Q: What does DFT-PBE give for the PdLi2H4 (101) surface in I4/mmm (3.7 Å film)?
A: The surface energy per unit area is 0.2 J/m2.

Q: What does DFT-PBE give for the FeNi (010) surface in Cmmm (10.8 Å film)?
A: The surface energy per unit area is 2.2 J/m2.

Q: What does PET-OMAD-S (machine-learned potential) give for a (010) slab of Ag2S (silver sulfide) in Cmcm (3.5 Å film)?
A: The surface energy per unit area is 0.2 J/m2.

Q: What does RPBE give for the (11-20) surface of CoAg in P-6m2 (4.1 Å film) (remark: doubtful: it includes the strain energy of another functional's geometry)?
A: The surface energy per unit area is 0.9 J/m2.

Q: What does DFT-PBEsol give for the (010) surface of GaAl2P2As in Imm2 (7.8 Å film)?
A: The surface energy per unit area is 0.9 J/m2.

Q: What does PET-OMAD-S (machine-learned potential) give for the (010) surface of NaLaAg2Zn2 in Cm (9.3 Å film)?
A: The surface energy per unit area is 0.8 J/m2.

Task: estimate the PET-OMat-S (machine-learned potential) result for a (001) slab of GaSb (gallium antimonide) in Pa-3 (7.5 Å film).
Answer: surface energy per unit area 0.3 J/m2

Q: What does optB88-vdW give for the AlSrGeH (11-20) surface in P3m1 (4.2 Å film) (remark: doubtful: it includes the strain energy of another functional's geometry)?
A: The surface energy per unit area is 0.9 J/m2.

Task: estimate the PET-OMAD-S+D3(BJ) (machine-learned potential) result for the chalcopyrite copper aluminum disulfide (110) surface (5.7 Å film).
Answer: surface energy per unit area 0.9 J/m2

Task: estimate the SevenNet-l3i5 (machine-learned potential) result for the SnFeMn2 (100) surface in Ama2 (4.2 Å film).
Answer: surface energy per unit area 1.0 J/m2

Q: What does DFT-PBE give for the monoclinic AlGaO3 (110) surface in C2/m (11.6 Å film) (remark: doubtful: it includes the strain energy of another functional's geometry)?
A: The surface energy per unit area is 2.1 J/m2.

Q: What does PET-MAD-S 1.6 (machine-learned potential) give for the Al4Li9 (100) surface in P-1 (13.0 Å film)?
A: The surface energy per unit area is 1.0 J/m2.

Task: estimate the LAK result for the cuprite-type silver oxide (111) surface (10.9 Å film) (remark: doubtful: it includes the strain energy of another functional's geometry).
Answer: surface energy per unit area 0.6 J/m2

Q: What does SevenNet-l3i5 (machine-learned potential) give for the thortveitite-type indium disilicate (110) surface (5.2 Å film)?
A: The surface energy per unit area is 0.8 J/m2.

Q: What does DFT (r2SCAN) give for the B2 RuAl (110) surface in Pm-3m (4.2 Å film) (remark: doubtful: it includes the strain energy of another functional's geometry)?
A: The surface energy per unit area is 2.6 J/m2.

Q: What does PET-MAD-S 1.6 (machine-learned potential) give for the VZrSi (100) surface in P4/nmm (5.5 Å film)?
A: The surface energy per unit area is 2.5 J/m2.